DFT results

[r²SCAN] ZrMn₂Cu₃ (space group P4/mmm), at the lattice parameters of ZrMn₂Zn₃: density of states N(E) averaged over approximately EF ± 0.4 eV = 0.702 states/eV per atom, spin polarization near the Fermi level = 5.84 %, maximum local spin moment = 3.890 μ_B
[HSE06] Re₃Pt₁₂Cu (space group P4/mmm), +3% [001]/[100] shear strain: density of states N(E) averaged over approximately EF ± 0.4 eV = 0.844 states/eV per atom, ΔE vs. the undeformed cell = 5.335 meV atom⁻¹, shear stress τ = 3.829 GPa